First-principles data

formula, space group, case, method, theoretical energy band gap [eV]
In3TlBa4Sb4, Cm, -, AK13, 1.08
GaAgMgSe2S, P1, -, GW (G0W0 from r²SCAN), 1.80
In3MgBa2, Cm, -0.75% equibiaxial strain in (001), HSE06, 0.00
Al2GaCo3, P4/mmm, -, r²SCAN-L, 0.00